Calculated properties

harmonic transition-state theory on r²SCAN+rVV10//rev-vdW-DF2 run on elementary step BH2OC(CH3)(CHC(CH3)(O))(ads) → acac(ads) + BH2(ads) on the Rh(211) surface, acac: acetylacetonate (remark: the same calculation in rev-vdW-DF2 missed its lab check on barriers; a lower, chelated state may have been missed; the slab's lower magnetic state isn't used) finished: base-10 logarithm of the forward reaction rate constant in s⁻¹ at 200 °C = 4.1, base-10 logarithm of the forward reaction rate constant in s⁻¹ at 300 °C = 5.7, base-10 logarithm of the forward reaction rate constant in s⁻¹ at 400 °C = 6.9
harmonic transition-state theory on r²SCAN+rVV10//rev-vdW-DF2 run on scission of surface-bound CH2CH into surface-bound CH2 and CH on the Al/Ru termination of RuAl(110) (remark: the same calculation in rev-vdW-DF2 missed its lab check on barriers; the slab's lower magnetic state isn't used) finished: base-10 logarithm of the forward reaction rate constant in s⁻¹ at 200 °C = 4.1, base-10 logarithm of the forward reaction rate constant in s⁻¹ at 300 °C = 5.7, base-10 logarithm of the forward reaction rate constant in s⁻¹ at 400 °C = 6.8, common logarithm of the rate constant of the back reaction in s⁻¹ per site, at 300 °C and unit coverages = 1.1
harmonic transition-state theory on r²SCAN+rVV10//rev-vdW-DF2 run on reaction Ir(EtCp)(cod)* → Ir(cod)* + (EtCp)* on Ir(211) precovered with 5.5 H per nm², 1.82 nm² cell, cod: 1,5-cyclooctadiene (remark: the same calculation in rev-vdW-DF2 missed its lab check on clean surfaces' barriers; an adsorbate's ring lies on the surface, and has nearly left its metal; the barrier may be far too high, as the path may not begin at the reactant's lowest pose; DFT didn't follow the whole path; may be too fast, as any rise to the separated fragments isn't counted) finished: base-10 logarithm of the forward reaction rate constant in s⁻¹ at 200 °C = -14.1, base-10 logarithm of the forward reaction rate constant in s⁻¹ at 300 °C = -8.9, base-10 logarithm of the forward reaction rate constant in s⁻¹ at 400 °C = -5.3
harmonic transition-state theory on r²SCAN+rVV10//rev-vdW-DF2 run on elementary step CH3CH(CH3)OH* ⟶ CH3CH(CH3)O* + H* on a Ru(0001) surface precovered with 2,3-dimethylbutadiene at 1.3 nm⁻², 1.59 nm² cell, dmbd: 2,3-dimethylbutadiene (remark: the same calculation in rev-vdW-DF2 missed its lab check on clean surfaces' barriers; may be too fast, as any rise to the separated fragments isn't counted) finished: base-10 logarithm of the forward reaction rate constant in s⁻¹ at 200 °C = 9.1, base-10 logarithm of the forward reaction rate constant in s⁻¹ at 300 °C = 9.8, base-10 logarithm of the forward reaction rate constant in s⁻¹ at 400 °C = 10.3
harmonic transition-state theory on rev-vdW-DF2 run on reaction Mo(C6H6)(CO)3* → Mo(cyclo[CCHCHCHCHCH])(CO)3* + H* on Mo(110) precovered with 1.7 C6H6 per nm², 1.75 nm² of surface per periodic cell (remark: this method missed its lab check on clean surfaces' barriers; the barrier may be too high, as the path starts above the reactants' lowest state; may be too fast, as any rise to the separated fragments isn't counted) finished: base-10 logarithm of the forward reaction rate constant in s⁻¹ at 200 °C = -8.1, base-10 logarithm of the forward reaction rate constant in s⁻¹ at 300 °C = -4.3, base-10 logarithm of the forward reaction rate constant in s⁻¹ at 400 °C = -1.6, log10 γ (reaction probability per gas-phase collision with the surface, no blocking by the layer, 300 °C) = 0.0